Simulation summary

Formula  Symmetry  Method  Formation energy per atom [eV atom⁻¹]  experiment
LiCuSe  P4/nmm, tetragonal  DFT-r2SCAN  -0.71  -
γ-MnS  -  DFT-r2SCAN  -1.12  MnS (α, Fm-3m): formation enthalpy = -49.5 kcal/mol (298 K)
Mn₂Pt  Pnma, orthorhombic  DFT-r2SCAN  -0.55  -
Cs₂TlAlH₆  Fm3̄m, cubic  DFT-r2SCAN  -0.20  -